Computed values

Task: estimate the r2SCAN+rVV10 and r2SCAN result for In2S3 (No. 169).
Answer: frequency ω of the strongest infrared-active mode 276 cm-1, maximum IR mode intensity 394 km/mol, total infrared intensity 1608 km/mol and highest polar LO phonon frequency 361 cm-1

Task: estimate the r2SCAN+rVV10 and r2SCAN result for Zn2P2S6 (C2/m).
Answer: frequency ω of the strongest infrared-active mode 565 cm-1, maximum IR mode intensity 1018 km/mol, total infrared intensity 3474 km/mol and highest polar LO phonon frequency 600 cm-1

Q: What does r2SCAN give for rhabdophane-type LaPO4?
A: The frequency ω of the strongest infrared-active mode is 993 cm-1, the maximum IR mode intensity is 1890 km/mol, the total infrared intensity is 4754 km/mol and the highest polar LO phonon frequency is 1139 cm-1.

Task: estimate the r2SCAN result for ReO3-type AlF3.
Answer: frequency ω of the strongest infrared-active mode 666 cm-1, maximum IR mode intensity 872 km/mol, total infrared intensity 1501 km/mol and highest polar LO phonon frequency 814 cm-1

Task: estimate the r2SCAN+U and HSE06 result for LiNiPO4 (Cmcm).
Answer: frequency ω of the strongest infrared-active mode 909 cm-1, maximum IR mode intensity 1139 km/mol, total infrared intensity 4565 km/mol and highest polar LO phonon frequency 1187 cm-1

Task: estimate the r2SCAN result for Ba2HfZrO6 (No. 225).
Answer: frequency ω of the strongest infrared-active mode 190 cm-1, maximum IR mode intensity 6384 km/mol, total infrared intensity 12705 km/mol and highest polar LO phonon frequency 686 cm-1

Q: What does r2SCAN give for ZnBeSe2 (No. 31)?
A: The frequency ω of the strongest infrared-active mode is 429 cm-1, the maximum IR mode intensity is 392 km/mol, the total infrared intensity is 1401 km/mol and the highest polar LO phonon frequency is 538 cm-1.

Q: What does r2SCAN give for perovskite KMgF3 (Pm-3m)?
A: The frequency ω of the strongest infrared-active mode is 474 cm-1, the maximum IR mode intensity is 493 km/mol, the total infrared intensity is 1115 km/mol and the highest polar LO phonon frequency is 567 cm-1.

Task: estimate the r2SCAN and HSE06 result for hexagonal GdCl3.
Answer: frequency ω of the strongest infrared-active mode 143 cm-1, maximum IR mode intensity 375 km/mol, total infrared intensity 734 km/mol and highest polar LO phonon frequency 253 cm-1

Q: What does r2SCAN give for chalcopyrite ZnSiAs2 (I-42d)?
A: The frequency ω of the strongest infrared-active mode is 396 cm-1, the maximum IR mode intensity is 368 km/mol, the total infrared intensity is 771 km/mol and the highest polar LO phonon frequency is 408 cm-1.

Task: estimate the r2SCAN+U and HSE06 result for Fe5O8 (No. 12).
Answer: frequency ω of the strongest infrared-active mode 365 cm-1, maximum IR mode intensity 2918 km/mol, total infrared intensity 12384 km/mol and highest polar LO phonon frequency 767 cm-1

Q: What does r2SCAN give for CsBePO4 (Pnma)?
A: The frequency ω of the strongest infrared-active mode is 1034 cm-1, the maximum IR mode intensity is 886 km/mol, the total infrared intensity is 5369 km/mol and the highest polar LO phonon frequency is 1241 cm-1.

Q: What does r2SCAN+U and HSE06 give for Y2Be2FeSi2O10 (P21/c)?
A: The frequency ω of the strongest infrared-active mode is 987 cm-1, the maximum IR mode intensity is 1766 km/mol, the total infrared intensity is 13365 km/mol and the highest polar LO phonon frequency is 1106 cm-1.

Task: estimate the r2SCAN+rVV10 and r2SCAN result for NbOBr3 (P-421m).
Answer: frequency ω of the strongest infrared-active mode 619 cm-1, maximum IR mode intensity 3362 km/mol, total infrared intensity 4154 km/mol and highest polar LO phonon frequency 820 cm-1

Q: What does r2SCAN+U and HSE06 give for CrTa3(PO4)6 (No. 146)?
A: The frequency ω of the strongest infrared-active mode is 938 cm-1, the maximum IR mode intensity is 14083 km/mol, the total infrared intensity is 47707 km/mol and the highest polar LO phonon frequency is 1306 cm-1.

Task: estimate the r2SCAN and HSE06 result for Ca2LuRuO6 (No. 14).
Answer: frequency ω of the strongest infrared-active mode 520 cm-1, maximum IR mode intensity 1932 km/mol, total infrared intensity 12414 km/mol and highest polar LO phonon frequency 745 cm-1

Task: estimate the r2SCAN and HSE06 result for LaPtCrO6 (No. 163).
Answer: frequency ω of the strongest infrared-active mode 488 cm-1, maximum IR mode intensity 5079 km/mol, total infrared intensity 9779 km/mol and highest polar LO phonon frequency 681 cm-1

Q: What does r2SCAN and HSE06 give for RbCuF3 (I4/mcm)?
A: The frequency ω of the strongest infrared-active mode is 488 cm-1, the maximum IR mode intensity is 311 km/mol, the total infrared intensity is 946 km/mol and the highest polar LO phonon frequency is 542 cm-1.

Task: estimate the r2SCAN result for SrRh2(P2O7)2 (No. 2).
Answer: frequency ω of the strongest infrared-active mode 962 cm-1, maximum IR mode intensity 4404 km/mol, total infrared intensity 18856 km/mol and highest polar LO phonon frequency 1232 cm-1

Task: estimate the r2SCAN result for type-II clathrate Si.
Answer: frequency ω of the strongest infrared-active mode 272 cm-1, maximum IR mode intensity 0.36 km/mol, total infrared intensity 0.77 km/mol and highest polar LO phonon frequency 477 cm-1
In experiments on Si (diamond, Fd-3m), the zone-centre LO phonon is 15.53 THz.

Q: What does r2SCAN give for Ba2MoO5 (P1)?
A: The frequency ω of the strongest infrared-active mode is 783 cm-1, the maximum IR mode intensity is 869 km/mol, the total infrared intensity is 5006 km/mol and the highest polar LO phonon frequency is 895 cm-1.

Task: estimate the r2SCAN+U and HSE06 result for monoclinic CeTaO4 (No. 14).
Answer: frequency ω of the strongest infrared-active mode 300 cm-1, maximum IR mode intensity 909 km/mol, total infrared intensity 8569 km/mol and highest polar LO phonon frequency 844 cm-1

Q: What does r2SCAN give for Ba2SrSi6O12N2 (P-3)?
A: The frequency ω of the strongest infrared-active mode is 918 cm-1, the maximum IR mode intensity is 6842 km/mol, the total infrared intensity is 16990 km/mol and the highest polar LO phonon frequency is 1138 cm-1.

Task: estimate the r2SCAN+rVV10 and r2SCAN result for Cd3ZnSe4 (P-43m).
Answer: frequency ω of the strongest infrared-active mode 174 cm-1, maximum IR mode intensity 890 km/mol, total infrared intensity 1304 km/mol and highest polar LO phonon frequency 221 cm-1